[rev-vdW-DF2] IrTe3 (R-3c): calculated electronic band gap = 0.0 eV
[r2SCAN] Rb(AsF3)(BF4) (P1): total magnetic moment per atom = 0.0 Bohr magnetons per atom
[Boltzmann equation in PET-MAD, on a structure that the potential relaxed and DFT didn't, with K's mass set to 137.3] K2TaSbO6 (Fm-3m), temperature: 300, grain: 20, mass of: K, mass: 137.3: κC/(κP + κC) at T = 300 K (MLIP-based phonon BTE, mass substitution on one element) = 3 %, four-phonon scattering fraction for heat-carrying phonons at 300 K (BTE, MLIP, one element's mass changed) = 7 %, mean free path above which phonons carry half of the heat at 300 K (Boltzmann transport equation, machine-learned potential, altered mass for one element) = 37.1 nm, orientationally averaged lattice thermal conductivity κ_lat with boundary scattering in 20 nm grains and one element's mass modified (ML potential, BTE, T = 300 K) = 6.72 W/(m·K)
[an optimally tuned hybrid (PBE-based, with a spin-orbit correction)] LiCuNb2O6 (R3): calculated lowest direct band gap minus fundamental band gap from the optimally tuned hybrid = 0.01 eV